Compound, Case, Theory, Remark, Length of the Ge–H bond [Å], Length of the shortest bond from germanium to surface cobalt [Å], max. Ge-Co bond length (adsorbate-substrate) [Å], Height relative to the topmost heavy atom of the surface before adsorption [Å]
bare Co(0001), "Ge atom (in GeH; bonded to H, and to 3 Co of the surface) of reacted GeH4 (split into GeH (on Co) and 3 × H (on Co)), coverage 1.19 per nm²", r2SCAN+rVV10, other products may be lower, 1.53, 2.28, 2.30, 1.9